DFT-PBEsol run on CoFe [#11], (0 1 0) surface, 4.0 Å film finished: vacuum work function = 4.66 eV
DFT (LDA) run on 3R-MoSSe, nanosheet, 4 layers (remark: doubtful) finished: vacuum work function = 5.75 eV
DFT-PBE run on CuInAl, (110) thin film, about 9 Å thick, with Tl for the outermost In finished: vacuum work function = 4.19 eV
DFT-PBE run on ordered Ga₀.₅Al₀.₅N [#166], (112̄0) surface, 4.4 Å film finished: vacuum work function = 4.53 eV